Computed values

compound; space group; system; method; result; experiment
rhombohedral BiCl6In; R-3; -; HSE; "theoretical minimum direct energy gap 3.867 eV; Hill shear modulus 14.18 GPa; E_VRH 34.39 GPa; elastic stiffness constant C11 34.29 GPa; elastic stiffness constant C12 4.34 GPa; elastic stiffness constant C13 16.48 GPa"; -
rhombohedral CuLaOS; R3m; -; EV93; theoretical minimum direct energy gap 2.675 eV; CuLaOS (P4/nmm): band gap 3.1 eV (298 K)
monoclinic Al2O7Ti2; C2/c; under an applied pressure of 3 GPa; DD-RSH-CAM; theoretical minimum direct energy gap 7.116 eV; -
monoclinic C10H8I2N2Pt; C2/c; -; GGA-PBEsol; theoretical minimum direct energy gap 1.526 eV; -
trigonal HfO6ScTa; P-31c; (0001) plane strained biaxially by -2.25%; ωB97X; theoretical minimum direct energy gap 10.69 eV; -
Rb3RhH6; Fm-3m; at 6 GPa; r²SCAN; theoretical minimum direct energy gap 3.903 eV; -
C6H14N4O4Te2; P-1; at 1 GPa; HSE06+D3(BJ); theoretical minimum direct energy gap 2.525 eV; -
wurtzite ZnS; P63mc; -; GW (G₀W₀@r²SCAN); theoretical minimum direct energy gap 3.764 eV; band gap 3.91 eV (2H, 2 K, gap at Gamma)